Calculated properties

- diamond cubic Si(001) slab (space group #227), H-terminated 17.8 Å slab: HSEsol IP 5.27 eV